Calculated properties

Within r2SCAN+rVV10, the band of the N-H stretch of weakly hydrogen-bonded NH bonded to two Si (3 modes per cell) at the reacting site before the step N-H* + Hf(OMe)4 → N-Hf(OMe)3* + MeOH on β-Si3N4(0001) with surface densities of 6.0 nm⁻² for NH2 and 6.0 nm⁻² for NH (1.5 nm² cell) is found to have an average bond length for the stretching mode of 1.021 Å, a longitudinal Cartesian force constant between the bonded atoms of 38.1 eV/Å² and a hydrogen-bonded H···N separation of 2.24 Å.